We ran optB86b-vdW on K2SnI2F2 [I4/mmm, tetragonal] and found that its volume is 29.2 Å³ per atom.
We ran DFT (r2SCAN) on SrCaBe4Si4 [P2/m] (no spin) and found that its volume is 15.7 Å³ per atom.